| crystal | space group | system | theory | transverse sound velocity v_t of the polycrystalline aggregate [km s⁻¹] | Debye temperature from elastic wave velocities [K] |
|---|---|---|---|---|---|
| SrCaGe₂N₂ | P4mm | 1:1 superlattice | HSE06 | 3.054 | 391.5 |
| Ir2SnGe | P-6m2 | 1 + 1 superlattice | PBEsol | 2.091 | 269.4 |